Simulation summary

tetragonal Cs₂HgPdCl₆ (space group I4/mmm), element: Cs
functional: PBEsol, harmonic
lowest q = 0 optical phonon frequency ω calculated with PBEsol (imaginary frequencies given as negative): 29 cm^-1
PBEsol maximum zone-center phonon frequency without the nonanalytic term: 332 cm^-1
PBEsol-calculated frequency of the lowest-lying cell-doubling phonon (negative for an unstable mode): 29 cm^-1
most negative phonon frequency (PBEsol, 0 if no imaginary modes): 0 cm^-1
maximum lattice vibrational frequency at the PBEsol level: 334 cm^-1
mean vibrational frequency calculated with the PBEsol functional: 119 cm^-1

tetragonal Cs₂PdI₂Br₄ (space group I4/mmm), element: Cs
functional: harmonic phonons (PBEsol, with r2SCAN's Born charges)
lowest q = 0 optical phonon frequency ω calculated with PBEsol (imaginary frequencies given as negative): 24 cm^-1
PBEsol maximum zone-center phonon frequency without the nonanalytic term: 257 cm^-1
PBEsol-calculated frequency of the lowest-lying cell-doubling phonon (negative for an unstable mode): 12 cm^-1
most negative phonon frequency (PBEsol, 0 if no imaginary modes): 0 cm^-1
maximum lattice vibrational frequency at the PBEsol level: 262 cm^-1
mean vibrational frequency calculated with the PBEsol functional: 85 cm^-1

cubic Cs₂CeBr₆ (space group Fm-3m), element: Cs
functional: PBEsol, harmonic
lowest q = 0 optical phonon frequency ω calculated with PBEsol (imaginary frequencies given as negative): 16 cm^-1
PBEsol maximum zone-center phonon frequency without the nonanalytic term: 203 cm^-1
PBEsol-calculated frequency of the lowest-lying cell-doubling phonon (negative for an unstable mode): 18 cm^-1
most negative phonon frequency (PBEsol, 0 if no imaginary modes): 0 cm^-1
maximum lattice vibrational frequency at the PBEsol level: 220 cm^-1
mean vibrational frequency calculated with the PBEsol functional: 77 cm^-1

trigonal CsCu₃S₂ (space group P-3m1), element: Cu
functional: PBEsol, harmonic
lowest q = 0 optical phonon frequency ω calculated with PBEsol (imaginary frequencies given as negative): 58 cm^-1
PBEsol maximum zone-center phonon frequency without the nonanalytic term: 438 cm^-1
PBEsol-calculated frequency of the lowest-lying cell-doubling phonon (negative for an unstable mode): 28 cm^-1
most negative phonon frequency (PBEsol, 0 if no imaginary modes): 0 cm^-1
maximum lattice vibrational frequency at the PBEsol level: 443 cm^-1
mean vibrational frequency calculated with the PBEsol functional: 167 cm^-1

Cs2CuSb (space group Cmcm), element: Cu
functional: PBEsol, harmonic
lowest q = 0 optical phonon frequency ω calculated with PBEsol (imaginary frequencies given as negative): 33 cm^-1
PBEsol maximum zone-center phonon frequency without the nonanalytic term: 245 cm^-1
PBEsol-calculated frequency of the lowest-lying cell-doubling phonon (negative for an unstable mode): 14 cm^-1
most negative phonon frequency (PBEsol, 0 if no imaginary modes): 0 cm^-1
maximum lattice vibrational frequency at the PBEsol level: 248 cm^-1
mean vibrational frequency calculated with the PBEsol functional: 75 cm^-1

tetragonal Ba₄SbAsO (space group I4mm), element: Ba
functional: PBEsol, harmonic
lowest q = 0 optical phonon frequency ω calculated with PBEsol (imaginary frequencies given as negative): 39 cm^-1
PBEsol maximum zone-center phonon frequency without the nonanalytic term: 266 cm^-1
PBEsol-calculated frequency of the lowest-lying cell-doubling phonon (negative for an unstable mode): 19 cm^-1
most negative phonon frequency (PBEsol, 0 if no imaginary modes): 0 cm^-1
maximum lattice vibrational frequency at the PBEsol level: 357 cm^-1
mean vibrational frequency calculated with the PBEsol functional: 108 cm^-1

Ba4As2O (space group I4mm), element: Ba
functional: PBEsol, harmonic
lowest q = 0 optical phonon frequency ω calculated with PBEsol (imaginary frequencies given as negative): 26 cm^-1
PBEsol maximum zone-center phonon frequency without the nonanalytic term: 249 cm^-1
PBEsol-calculated frequency of the lowest-lying cell-doubling phonon (negative for an unstable mode): -19 cm^-1
most negative phonon frequency (PBEsol, 0 if no imaginary modes): -19 cm^-1
maximum lattice vibrational frequency at the PBEsol level: 379 cm^-1

tetragonal RbTlI₂ (space group P4/mmm), element: Tl
functional: PBEsol, harmonic
lowest q = 0 optical phonon frequency ω calculated with PBEsol (imaginary frequencies given as negative): -14 cm^-1
PBEsol maximum zone-center phonon frequency without the nonanalytic term: 88 cm^-1
PBEsol-calculated frequency of the lowest-lying cell-doubling phonon (negative for an unstable mode): -12 cm^-1
most negative phonon frequency (PBEsol, 0 if no imaginary modes): -14 cm^-1
maximum lattice vibrational frequency at the PBEsol level: 100 cm^-1